Simulation summary

RPBE predicts that titanium at the coincidence-lattice interface of copper (111) with the oxygen-terminated (0001) face of α-phase Al₂O₃ (one impurity atom per 0.72 nm², near-coincidence match of 13:4 surface cells, in-plane rotation 13.9°, misfit accommodated by straining Al₂O₃ -4.2% and -4.2%) (remark: the same calculation in r2SCAN missed its lab check; an idealized interface, with no sites tried inside the Al2O3; a lower, rearranged form isn't counted; the host has moments that may be an artifact; the conductor would break within itself first; the fracture surfaces are metastable; the bare oxygen-rich face may have a lower form) has a free-surface minus interface segregation energy per solute atom (Rice-Wang, negative = embrittling), with the solute on the Cu fracture surface of 5.59 eV. HSE06 on r2SCAN+rVV10 geometries gives the Si-for-Al and C-for-N co-substitution pair at the (213̄0) 180° domain wall of wurtzite-structure AlN (kinked IDB*, kink spacing 2½ cells, migrating by kink motion, charge state 0, defect at fractional coordinates (0.333, 0.667, 0) and (0.333, 0.667, -0.5) of the nonpolar parent cell, one defect per 82 Å² of wall) (remark: not checked against measurements) a ΔE‡ of the domain-wall step through the defect, easier direction of 0.508 eV, an activation energy of the single wall step that crosses the defect, taken in the harder direction of 1.221 eV, a highest overall energy barrier for domain-wall motion past the defect in the easier direction of 1.195 eV, an overall migration barrier of the domain wall past the defect in the harder direction of 2.008 eV and an energy barrier for moving the defect-free domain wall over the same wall area of 1.011 eV. HSE06-D3(BJ)//r2SCAN+rVV10 gives the reaction O-H* + MoCl5 → O-MoCl4* + HCl at a full inhibitor layer of bis(dimethylamino)dimethylsilane (bound by SiMe2(NMe2)2 + H* → SiC4H12N* + C2H7N; 2.3 per nm²), less one molecule per cell, on hydroxylated monoclinic ZrO2(-111), with 4.5 bridging OH per nm² (1.33 nm² cell) (remark: not checked against measurements) a transition-state energy relative to the separated reactants of -2.17 eV, an activation barrier from the adsorbed state of 1.93 eV, an E_TS(inhibited) − E_TS(uninhibited), each at its best site of 0.28 eV, an E(adsorbed products) − E(separated reactants) of -3.55 eV and a ΔE_rxn (separated reactants → separated products) of -3.18 eV. detailed balance with unit sticking on r2SCAN+rVV10//rev-vdW-DF2 predicts that cyclopentadiene (C5H6) on the mixed Al/Sc termination of Al₃Sc(111) (remark: the same calculation in rev-vdW-DF2 missed its lab check on binding energies) has a lg(k_des/s⁻¹) at T = 200 °C of 4.3, a lg(k_des/s⁻¹) at T = 300 °C of 6.6 and a lg(k_des/s⁻¹) at T = 400 °C of 8.2. transition-state theory on optB88-vdW//r2SCAN+rVV10 predicts that the reaction N-H* + Ge2H6 → N-GeH3* + GeH4 on amorphous Si₃N₄ film surface with NH₂ and NH site densities of 4.3 and 4.3 nm⁻², respectively (supercell area 1.16 nm², p_gas = 10 Pa) (remark: r2SCAN+rVV10 missed its lab check on sticking probabilities; its edge-sharing tetrahedra may be unusually reactive; one patch of a glass that a learned potential made; the slab has a lower form) has a base-10 logarithm of the per-site net rate in s⁻¹ at 150 °C, assuming no competing reactions of -10.1, a base-10 logarithm of the per-site net rate in s⁻¹ at 250 °C, assuming no competing reactions of -8.1, a base-10 logarithm of the per-site net rate in s⁻¹ at 350 °C, assuming no competing reactions of -6.7 and a base-10 logarithm of the per-site net rate in s⁻¹ at 450 °C, assuming no competing reactions of -5.7. HSE06 on r2SCAN geometries gives As on N's site at the inversion domain boundary of the type IDB* on (10-10) in GaN in P63mc (charge 0) (remark: not checked against measurements) a segregation energy at the site closest to the fault plane (negative = bound) of 0.206 eV and a minimum segregation energy among sites near the fault, negative if attractive of -0.025 eV. r2SCAN+rVV10 gives the 6-cation-layer rutile (P42/mnm) SnO₂(101) slab in vacuum (HF coverage of 1 per 27 Å² on each side) (remark: the same calculation in HSE06 missed its lab check; sensitive to the arrangement of H; the k-mesh can miss a band edge) an ionization energy from the bulk VBM averaged over both surfaces of 8.40 eV. HSE06 on r2SCAN geometries predicts that a Ga atom (bonded to 4 O; 3.05 Å from the defect) at interstitial H (charge -1; as a hydroxyl; nearest metals Ga at 2.4 Å, In at 2.5 Å, Ga at 3.0 Å, In at 3.3 Å and Ga at 3.3 Å) in amorphous InGaZnO_x (In/Ga/Zn molar ratio 1/2/1) (remark: such values missed their lab check; a learned potential made the glass; metals trap two of the electrons, and in HSE06 such forms are almost never as stable as charge +1; includes a lasting rearrangement of the glass) has a ⁷¹Ga quadrupolar coupling constant C_Q of -5.3 MHz. PBEsol ΔSCF on r2SCAN geometries predicts that a Hf atom (bonded to 7 O at 2.02 to 2.54 Å; 3.4 Å into the amorphous HfO2 from the electrode's outer plane) in a stack of amorphous HfO₂ capacitor with TiN(001) electrodes and 5.2 excess O atoms per nm² (remark: atoms' shifts narrowly missed their lab check; one small model of the interface; the stack has a lower, rebuilt form; the oxide's binding energies are probably too high) has a Hf 4f core-level shift relative to the free HfF₄ molecule (solid BE from E_F, molecular BE from E_vac) of -8.74 eV. rev-vdW-DF2//r2SCAN+rVV10 predicts that the reaction Be (adatom) + Ga (top layer) → Be (top layer) + Ga (adatom) (an adatom's exchange into the top layer) on clean GaAs (110) (A = 1.35 nm² per surface cell) (remark: not checked against measurements) has a net energy change on reaction, ΔE of -0.93 eV. r2SCAN+rVV10//rev-vdW-DF2 predicts that the reaction WO2Cl* → WO2* + Cl* on Si-terminated tetragonal WSi2(112) (remark: the same calculation in rev-vdW-DF2 missed its lab check; the saddle has no imaginary mode on a rigid slab; the surface itself rearranges) has an E_TS − E_IS, with the adsorbed reactant as initial state of 0.41 eV. r2SCAN+rVV10 gives the reaction Ru(EtCp)2 → C14H17Ru* + H* (by C-H scission; Ru(EtCp)2 = bis(ethylcyclopentadienyl)ruthenium) at a full inhibitor layer of benzotriazole (bound by benzotriazole → C6H5N3*; 1.9 per nm²), less one molecule per cell, on clean Ru(0001) surface (A = 1.57 nm² per cell) (remark: not checked against measurements) a transition-state energy relative to the separated reactants of -1.31 eV, an activation barrier from the adsorbed state of 0.10 eV, an E_TS(inhibited) − E_TS(uninhibited), each at its best site of 0.98 eV and an E(adsorbed products) − E(separated reactants) of -2.09 eV. r2SCAN gives Cl substituting for Si at the (112)[1-10] symmetric tilt grain boundary in C11b MoSi2 (1.22 solute atoms per nm²) a minimum Cl-Si distance of 2.17 Å, a minimum Cl-Mo distance of 2.48 Å, a Bader-analysis charge state of the chlorine solute (negative = electrons gained) of -0.90 e and a normal expansion relative to the clean grain boundary of 0.02 Å. transition-state theory on rev-vdW-DF2//r2SCAN+rVV10 predicts that the reaction O-H* + Ru(tmm)(CO)3 → O-Ru(CO)3(tmm·H)* (Ru(tmm)(CO)3 = tricarbonyl(trimethylenemethane)ruthenium) at a full inhibitor layer of methanesulfonic acid (bound by MeSO3H + OH* → CH3SO3* + H2O; 0.7 per nm²) on methylated amorphous SiO2 (a model of SiOCH), with 2.8 Si-CH3 and 1.4 OH per nm² (1.45 nm² cell, gas at 10 Pa) (remark: not checked against measurements; one patch of a glass that a learned potential made; the product can fall back, so it assumes a further step that takes 1 s; the slab may have a lower form; with estimated vibrations) has a base-10 logarithm of the per-site net rate in s⁻¹ at 150 °C, assuming no competing reactions of -27.5, a base-10 logarithm of the per-site net rate in s⁻¹ at 250 °C, assuming no competing reactions of -24.9 and a base-10 logarithm of the per-site net rate in s⁻¹ at 350 °C, assuming no competing reactions of -23.2. PBE0-D3(BJ)//ωB97X-D3(BJ) gives the gas-phase dissociative electron attachment e⁻ + Ir(allyl)(CO)3 → Ir(allyl)(CO)2⁻ + CO (remark: not checked against measurements) a minimum energy thermochemically required for the reaction at 0 K of 0.26 eV. PBEsol (partly with r2SCAN force constants) + T-matrix and Boltzmann transport predicts that a Clᵢ center in cubic diamond (C) (charge state +1, free-carrier scattering neglected) (remark: the same calculation in r2SCAN missed its lab check on dopants that give free carriers; from a small supercell, whose images affect the defect strongly) has a threshold defect concentration (10% decrease in lattice thermal conductivity κ_lat, 300 K) of 1.3e+18 per cm³ and a threshold defect concentration (50% decrease in lattice thermal conductivity κ_lat, 300 K) of 1.6e+19 per cm³. HSE06 predicts that near-interface V_O, SiO₂ on the polar faces of GaN (depth 5.8 Å in a-SiO₂ from interface 1 with the Ga face (0001) of GaN, site with 2 Si neighbours, E_F = E_V(GaN), referenced to isolated O₂ molecules) (remark: one site in one model; includes a wider rearrangement of the stack; not converged with the cell's size; not checked against measurements) has a formation energy (q = +1) of 4.39 eV. LC-ωPBE-D3(BJ)/SMD//B3LYP-D4 predicts that the cleavage of the B–O bond in the borosilicate glass model cluster B(OH)F–OSi(OH)₃ by aqueous HF in the presence of H₃O⁺ (associative mechanism, 3 additional explicit waters, preformed etchant complex at 1 mol/L) (remark: this method missed its lab check; no saddle was found, so a constrained structure stands in for it) has a free energy of the third transition state (B-O bond breaking) with respect to the isolated reactants at 25 °C of 39.3 kJ mol⁻¹. HSE06 on r2SCAN geometries gives an O atom (neighbours Ga at 1.78 Å (which has 3 O), Zn at 1.94 Å (5 O), Zn at 2.05 Å (6 O); 2.83 Å from the defect) at an O vacancy (charge +1; the missing O was bonded to 1 In, 1 Ga and 2 Zn; nearest metals Ga at 1.9 Å, Zn at 2.2 Å, Zn at 2.3 Å, In at 2.5 Å and Zn at 3.3 Å) in a-InGaZnO₄ (remark: a learned potential made the glass; it may ionize in a larger cell; this form is never the stable one in HSE06) a local s spin magnetization inside the PAW sphere of 0.005 electrons and a p-orbital spin population in the atom's PAW sphere of 0.047 electrons. CCSD(T)//ωB97X-D3(BJ) gives the reaction ScS(g) → Sc(g) + S(g) (remark: not checked against measurements) a bond dissociation energy at 0 K of 4.79 eV. r2SCAN+rVV10 predicts that an MFM capacitor at V = 0 (film: Pca21 Hf₀.₅Zr₀.₅O₂ (111), both electrodes: Ru (0001)) (6 cation planes thick, ordered alloy, hcp Ru strained to fit the film, abrupt single-domain model, polarization counted from cubic fluorite, polarized from bottom to top, with one O vacancy just under cation plane 3 from the bottom (by its place in the cubic fluorite), on a site that is threefold in the bulk, one per 45 Å², neutral cell, planes counted from the interface that the polarization points away from) (remark: not checked against measurements) has a DOS at the Fermi level in cation layer 1 of 0.084 per eV per cation, a DOS at the Fermi level in cation layer 2 of 0.0082 per eV per cation, a DOS at the Fermi level in cation layer 3 of 0.0016 per eV per cation, a DOS at the Fermi level in cation layer 4 of 0.00059 per eV per cation, a DOS at the Fermi level in cation layer 5 of 0.0077 per eV per cation and a DOS at the Fermi level in cation layer 6 of 0.14 per eV per cation. one-shot HSE06 on r2SCAN+rVV10 orbitals and geometries predicts that an unsupported 6-cation-layer HfO₂ (101) slab cleaved from the tetragonal P42/nmc phase (indexed on a 3.6 × 3.6 × 5.2 Å cell, bare, doped with 1 La for Hf and 1 F for O per 45 Å² cell, dopants in the second cation layer) (remark: not checked against measurements; the doped film is only metastable) has a solution energy (taking up hexagonal La2O3 and HF and giving off monoclinic HfO2 and H2O) of -1.237 eV per La. LAK on r2SCAN geometries gives Si (Fd-3m) with Bi on 1.56% of the Si sites (7.7×10²⁰ cm⁻³) (periodic array of neutral dopants, at the undoped r2SCAN lattice, no spin-orbit coupling) (remark: the same calculation in HSE06 missed its lab check) a Fermi level relative to the valence band maximum of 1.275 eV. PBEsol + Boltzmann transport with a constant mean free path predicts that PtZrSi in Pnma (at the r2SCAN equilibrium geometry, lattice constants ordered b < a < c) (remark: not checked against measurements) has a three-axis average of the transverse orbital MR at a field-mean free path product of 100 T nm of 3.8 %, a three-axis average of the transverse orbital MR at a field-mean free path product of 1000 T nm of 130 %, an orbital Δρ/ρ (B ∥ I, three-axis average, Bℓ = 100 T nm) of 1.0 % and an orbital Δρ/ρ (B ∥ I, three-axis average, Bℓ = 1000 T nm) of 16 %. a collision-limit estimate on PBE0-D3(BJ) with Lindemann falloff predicts that the gas-phase reaction CH3C(CH2)CCH → CH2C(CH2)CCH + H (remark: not checked against measurements) has a log10(k_max / s⁻¹) at 300 °C in 100 Pa N₂, with k_max an upper bound on the rate constant of -16.2. LDA predicts that wurtzite GaN alloyed with Mg and Ti at 8.33% and 8.33% of the cation sites, respectively ((0001) epitaxial film, +2% biaxial strain, alloy modeled by one Ga₄₀Mg₄Ti₄N₄₈ SQS) (remark: not checked against measurements) has a thickness-mode electromechanical coupling coefficient kt² of 5.5 %. rev-vdW-DF2 gives NO on the Si-terminated (021) facet of TiSi₂ in the C49 structure (axis convention a < c < b) (remark: the surface itself rearranges) a minimum bond length from adsorbed-species nitrogen to surface silicon of 1.81 Å, a minimum bond length from adsorbed-species nitrogen to surface titanium of 2.11 Å, a minimum bond length from adsorbed-species oxygen to surface silicon of 1.77 Å, a minimum bond length from adsorbed-species oxygen to surface titanium of 2.19 Å and an internal N-O bond length of the adsorbate of 1.50 Å. ωB97M-V/SMD//B3LYP-D4 predicts that the first transition state in the aqueous cleavage of the Si-Ge bond of Si(OH)3-GeH3 (a cluster model of SiGe) by HF (3 further explicit waters, etchant at 1 mol/L, associative path; at this point: Si-F forms and 2 H transfers) has a WBI of the Si–Ge bond to the leaving group of 0.85, an intrinsic atomic orbital (IAO) charge on the Si center of 1.58 e, an IAO atomic charge on the departing Ge atom of 0.10 e and a Wiberg index for the partially formed Si-F bond of 0.33. PBEsol (partly with r2SCAN force constants) + T-matrix and Boltzmann transport predicts that As on Ga's site in zinc-blende GaP in F-43m (charge +2, no free-carrier scattering, 1e20 defects/cm³) (remark: the same calculation in r2SCAN missed its lab check on dopants that give free carriers) has a mode-averaged phonon scattering rate at 0.5 THz due solely to defect-induced mass disorder of 6.2e-05 ns⁻¹, a mode-averaged phonon scattering rate at 1 THz due solely to defect-induced mass disorder of 0.0012 ns⁻¹, a mode-averaged phonon scattering rate at 1.5 THz due solely to defect-induced mass disorder of 0.0082 ns⁻¹, a mode-averaged phonon scattering rate at 2 THz due solely to defect-induced mass disorder of 0.049 ns⁻¹ and a mode-averaged phonon scattering rate at 3 THz due solely to defect-induced mass disorder of 0.65 ns⁻¹. scalar-relativistic LDA gives the B–Br pair (neutral atoms, isolated) (lowest-energy spin-unrestricted solution found) (remark: unlike r2SCAN's) a net number of unpaired electrons at 0.7 Å of 0.00. a collision-limit estimate on PBE0-D3(BJ) with Lindemann falloff gives the gas-phase reaction BHCl2 → BCl2 + H (remark: not checked against measurements) a log10(k_max / s⁻¹) at 300 °C in 100 Pa N₂, with k_max an upper bound on the rate constant of -25.6. B3LYP-D4/C-PCM gives the intermediate (INT) along the aqueous-phase pathway for Si–O bond breaking by the H₂PO₄⁻ anion in the Si(OSiH₃)₂F-OSiH₃ cluster model of SiO₂ (3 further explicit waters, etchant at 1 mol/L, associative path; at this point: adduct) a silicon–oxygen separation along the bond to the leaving group of 1.679 Å.